Calculated properties

Compound & Symmetry & Functional & Average volume per atom [A^3/atom] \\
\hline
BaLaCoRuO6 & I-4 & MACE-MPA-0 (machine-learned potential) & 13.1 \\